DFT results

Calculations on FeB-type YPt (r²SCAN geometry, b < c < a setting) with PBEsol + Boltzmann transport with a constant mean free path (remark: not checked against measurements) yield a relative resistivity change in a transverse magnetic field (orbital effect, averaged over three axes, B times mean free path of 100 T nm) of 1.8 %, a relative resistivity change in a transverse magnetic field (orbital effect, averaged over three axes, B times mean free path of 1000 T nm) of 53 %, a three-axis-averaged longitudinal orbital magnetoresistance at Bλ = 100 T·nm of 1.1 % and a three-axis-averaged longitudinal orbital magnetoresistance at Bλ = 1000 T·nm of 22 %. Calculations on the gas-phase dissociative electron attachment e⁻ + 4-FC6H4NH2 → C6H4F (SMILES Fc1cc[c]cc1) + NH2⁻ (parent molecule: 4-fluoroaniline) with B2GP-PLYP-D3(BJ)//ωB97X-D3(BJ) (remark: not checked against measurements) yield a thermochemical threshold at 0 K of 3.76 eV. Calculations on the etch step *Hf + *OH + HF(g) + H2O(g) → *Hf-F + H2O(g) + H2O(g) (HF turning OH into H2O, with H2O as the proton's relay) on aminated monoclinic HfO2(001), with 3.8 bridging NH2 and 3.8 bridging OH per nm² (1.06 nm² cell) with HSE06-D3(BJ)//r2SCAN+rVV10 (remark: not checked against measurements; a barrierless path may exist; other bonds change too; the surface is metastable, as it has a lower form) yield a reverse activation barrier relative to the adsorbed products of 0.90 eV and an effective barrier including desorption, defined as the largest rise from any state to a later state of 1.55 eV. Calculations on N substituting for Se in free-standing monolayer 1T-PtSe2 with r2SCAN+rVV10 (remark: such values missed their lab check) yield a (0/+1) charge transition level above the VBM of -0.30 eV, a (0/+1) charge transition level below the CBM of 1.87 eV, a (+1/0) charge transition level relative to the vacuum level of -6.25 eV, a (−1/0) charge transition level above the VBM of 1.59 eV, a (−1/0) charge transition level below the CBM of -0.02 eV and a (0/-1) charge transition level relative to the vacuum level of -4.36 eV. With r²SCAN, we obtain for a Bi_Zr center in monoclinic HfZrO4 [P21] (alloy with an ordered atomic arrangement) a r_min(Bi–O), charge state q = +1 of 2.08 Å and a Bi displacement from the ideal lattice site, charge state +1 of 0.05 Å. With HSE06, we obtain for a Zr_i center in monoclinic ZrO2 (minimum-energy configuration at every charge state) (remark: a doubtful state; the supercell may bias an open shell's anisotropy; not checked against measurements) a thermodynamic transition level ε(+4/+3) relative to the valence band maximum at a hydrostatic volumetric strain of -1.5% of 2.904 eV, a thermodynamic transition level ε(+4/+3) relative to the valence band maximum at a hydrostatic volumetric strain of +1.5% of 3.004 eV, a Fermi level above EV at which the stable charge state changes between +4 and +3, with -2% biaxial strain in the (001) plane of 3.022 eV, a Fermi level above EV at which the stable charge state changes between +4 and +3, with +2% biaxial strain in the (001) plane of 2.971 eV, a defect level E(+4/+3) − Ev, uniaxially stressed along [100] to -1% strain of 2.952 eV and a defect level E(+4/+3) − Ev, uniaxially stressed along [100] to +1% strain of 2.933 eV. Calculations on single Rh atom on freestanding graphene with a H-terminated four-atom hole (one C and its three neighbours), one H on each of 6 rim atoms (at the relaxed adatom position) with r2SCAN+rVV10 yield a Bader charge of Rh of 0.23 e, a Rh magnetic moment (Hirshfeld) of 0.05 μ_B, a spin moment of the whole cell (N↑ − N↓) of 1 μ_B, a shortest Rh-H distance of 1.75 Å and a shortest Rh-C distance of 1.97 Å. Calculations on inward diffusion of O at the Ru(10-10) surface (1.4 O atoms/nm², from its most stable site on the surface to that up to 2.15 Å deep) with BEEF-vdW + harmonic transition-state theory on rescaled rev-vdW-DF2 geometries and vibrations yield a log₁₀(k/s⁻¹) at 200 °C of -26.8, a log₁₀(k/s⁻¹) at 300 °C of -19.9 and a log₁₀(k/s⁻¹) at 400 °C of -15.1. Calculations on perovskite BaTiO3 with 5 Ca for Ba in 8 formula units (one quasi-random cell, stress-free) with r2SCAN+rVV10 (remark: not checked against measurements; the perovskite cell's tilts and polarity may come from its cation order) yield a total energy minus the combined energy of 0.375 BaTiO3 and 0.625 CaTiO3, each in the perovskite structure of 163.2 meV per formula unit. With ωB97M-V with measured sublimation enthalpies and rev-vdW-DF2's formation energy of the solid, we obtain for the reaction 2 [IrCl3]2(g) + 18 SiH2I2(g) → Ir4Si5(s) + 9 SiI4(g) + 4 SiHCl3(g) + 16 H2(g) (remark: this method missed its lab check) a ΔH_rxn(298 K) of -25.77 eV. With r2SCAN with a full core hole, we obtain for an O atom (neighbours Ga at 1.82 Å (which has 5 O), In at 2.03 Å (6 O), Zn at 2.25 Å (5 O)) in amorphous-phase InGaZnO4 (defect-free quenched configuration #5, spectral broadening 1 eV, measured ZnO peak used as the energy calibration standard) (remark: such values missed their lab check; a learned potential made the glass) a photon energy at which the O K-edge absorption cross section first reaches 0.25 Mb of 531.45 eV, a normalized first moment of the O K-edge XAS spectrum over 528–548 eV of 538.54 eV, an energy of the 1st of 2 peaks in the oxygen K-edge X-ray absorption spectrum of 534.1 eV and an energy of the 2nd of 2 peaks in the O K-edge XANES of 539.0 eV. With r2SCAN on r2SCAN+rVV10 geometries, we obtain for a Cl atom (bonded to Zr; one of 2 alike) of gaseous dichlorobis(cyclopentadienyl)zirconium (ZrCp2Cl2) (molecule in isolation) a Cl Bader charge (ground state) of -0.66 e and a Q_Bader of Cl (final state, incl. core-hole charge) of 0.05 e. Calculations on the aqueous cleavage of the Ga-O bond of Ga(OH)2(H2O)-OIn(OH)2(H2O) (a cluster model of an oxide of In, Ga, Zn or Sn, such as IGZO or ITO) by oxalic acid (3 further explicit waters, etchant at 1 mol/L, a path on which the metal first binds the new group) with LC-ωPBE-D3(BJ)/SMD//B3LYP-D4 (remark: this method missed its lab check; includes the metal's uptake of water; the metal may hold too few waters; forms with a further bridge, which can be much lower, were left out) yield a Gibbs energy change ΔG for forming the prereaction complex from the separated reactants at 25 °C of -13.0 kJ/mol, a Gibbs free energy change at 25 °C from the separated reactants to transition state 1 (Ga-O bond-forming step) of 31.1 kJ/mol, a ΔG of the first intermediate (bond unbroken, new non-aqua ligand on the metal) vs. separated reactants at 25 °C of -46.4 kJ/mol, a Gibbs energy ΔG at 25 °C of transition state 2 (2 hydrogen transfers) referenced to infinitely separated reactants of -16.2 kJ/mol, a Gibbs energy of the 2nd intermediate with respect to the infinitely separated reactants at 25 °C (bond retained, new group other than water coordinated to the metal) of -12.3 kJ/mol and a ΔG(separated reactants → Ga-O cleavage TS3) at 25 °C of -3.2 kJ/mol. Calculations on a shorted capacitor of tetragonal (P4mm) BaTiO3 (001) between Pt(001) electrodes (17 cation planes thick, ending in TiO2, at -2% biaxial strain, fcc Pt strained to fit the film, abrupt single-domain model) with RPBE on r2SCAN+rVV10 geometries (remark: the same calculation in r2SCAN+rVV10 missed its lab check; sensitive to the k-mesh; carriers spilled into the film in r2SCAN+rVV10, so barriers and fields reflect a pinned band edge, not the interface; includes any change in the interface's bonding) yield a switching-induced shift of the electron injection barrier (P away from minus toward the electrode) of 0.69 eV. Calculations on an In atom (bonded to 6 O; 3.38 Å from the defect) at interstitial H (charge -1; as H on metal; nearest metals In at 1.8 Å, Zn at 1.9 Å, Zn at 1.9 Å, Zn at 2.3 Å and Ga at 3.2 Å) in amorphous In-Ga-Zn oxide (In:Ga:Zn = 2:1:1) with r²SCAN (remark: such values missed their lab check, which had only other elements; a learned potential made the glass; usually not the lowest form at this charge) yield a ¹¹⁵In quadrupole coupling C_Q (eQV_zz/h) of -105 MHz and an EFG asymmetry parameter η of 0.63. With LAK on r2SCAN geometries, we obtain for a Zn atom (with a share of the trapped electrons; neighbours O at 1.99, 2.05, 2.15 and 2.20 Å; nearest metal Ga at 2.40 Å; 3.17 Å from the defect) at an O vacancy holding one H (charge -1; as H on metal; the missing O was bonded to 3 Ga; nearest metals Ga at 1.8 Å, Ga at 2.2 Å, Ga at 2.4 Å, Ga at 2.8 Å and Zn at 3.2 Å) in a-In–Ga–Zn–O with cation ratio In:Ga:Zn = 1:4:1 (remark: such values missed their lab check; a learned potential made the glass; it may ionize in a larger cell; metals trap two of the electrons, and in HSE06 such forms are almost never as stable as charge +1) a C_Q(⁶⁷Zn) of 12.5 MHz and an EFG asymmetry parameter η of 0.40. Calculations on gaseous MoOBr2 (name: dibromooxomolybdenum) with PBE0-D3(BJ)//ωB97X-D3(BJ) (remark: the singlet is spin-contaminated, so the true gap is probably about twice this) yield a triplet-to-singlet electronic energy change of 0.28 eV. With scalar-relativistic r2SCAN, we obtain for the C–Sn pair (neutral atoms, isolated) (positive sign corresponds to δ+ on Sn, lowest electronic state obtained) a dipole moment with the atoms 0.45 Å apart of -1.71 D, a dipole moment with the atoms 0.5 Å apart of -1.40 D, a dipole moment with the atoms 0.6 Å apart of -1.09 D, a dipole moment with the atoms 0.7 Å apart of -0.73 D, a dipole moment with the atoms 0.8 Å apart of -0.17 D and a dipole moment with the atoms 0.9 Å apart of 0.45 D. With detailed balance with unit sticking on optB88-vdW//rev-vdW-DF2, we obtain for SiH3N(CH3)2 bound to the Si-terminated (210) face of TiSi (unit cell with b < c < a) (remark: the same calculation in rev-vdW-DF2 missed its lab check on binding energies) a log10 of the thermal desorption rate constant k_des in s⁻¹ at 200 °C of 2.5, a log10 of the thermal desorption rate constant k_des in s⁻¹ at 300 °C of 5.3 and a log10 of the thermal desorption rate constant k_des in s⁻¹ at 400 °C of 7.2. Calculations on the reaction O-H* + AlEt3 → O-AlEt2* + C2H6 (AlEt3 = triethylaluminium) at a full inhibitor layer of (dimethylamino)trimethylsilane (bound by SiMe3(NMe2) + H* → SiC3H9* + C2H7N; 0.7 per nm²) on methylated amorphous SiO2 as a model for SiOCH, with 2.8 Si–CH3 nm⁻² and 1.4 OH nm⁻² (1.45 nm² surface unit cell, gas-phase pressure of 10 Pa) with transition-state theory on r2SCAN+rVV10 (remark: not checked against measurements; one patch of a glass that a learned potential made; the slab may have a lower form; with estimated vibrations) yield an Arrhenius Ea of the reaction from the adsorbed state at 250 °C of 1.24 eV, a log10(A / s⁻¹) for the reaction from the adsorbed state at 250 °C of 13.0, a log10 of the rate constant from the adsorbed state in s⁻¹ at 250 °C of 1.1, a log10 kr (reverse reaction, kr in s⁻¹) at 250 °C of -8.1, an Arrhenius activation energy for desorption of the gaseous product at 250 °C of 0.21 eV and a log10 of the prefactor of desorption of the gaseous product in s⁻¹ at 250 °C of 14.9. With PBE0-D3(BJ)//ωB97X-D3(BJ), we obtain for electron-impact ion-pair formation from gas-phase Zn(NiPr2) giving Zn⁺ + NiPr2⁻ (remark: not checked against measurements) a thermochemical threshold at 0 K of 9.13 eV. With ωB97X-D3(BJ), we obtain for the gas-phase protolysis Rh(C2H4)2(acac) + CH3OH → Rh(C2H4)2(CH3O) + Hacac (Hacac: acetylacetone (enol), acac: acetylacetonate) a distance between the Rh and O atoms of the reacting bond in the first reactant of 2.05 Å, a Mayer bond order of the reacting Rh-O bond in the first reactant of 0.72, a q(Rh) (Hirshfeld, reactant 1) of 0.36 e, a bond distance d(H–O) (reactant 2, reacting bond) of 0.96 Å and a second-reactant Mayer bond order for the H–O bond that undergoes reaction of 0.98. With RPBE on rescaled PBEsol geometries, we obtain for the (6 -1 1) facet of cubic NiAl [Pm-3m] (unreconstructed, vicinal to Al-ended (100), second lowest-energy edge termination in PBEsol at midway chemical potentials, whose least coordinated atom is Al with 6 neighbours, stoichiometric) (remark: not checked against measurements) a workfunction of 3.89 eV. With r²SCAN, we obtain for a Ga atom (bonded to 5 O; 3.01 Å from the defect) at interstitial H (charge +1; as a hydroxyl; nearest metals In at 2.5 Å, Ga at 2.5 Å, In at 2.6 Å, Ga at 3.0 Å and Ga at 3.0 Å) in a-In–Ga–Zn–O with cation ratio In:Ga:Zn = 1:2:1 (remark: such values missed their lab check; a learned potential made the glass; includes a lasting rearrangement of the glass) a ⁷¹Ga quadrupolar coupling constant C_Q of 9.4 MHz and an EFG asymmetry parameter η of 0.48.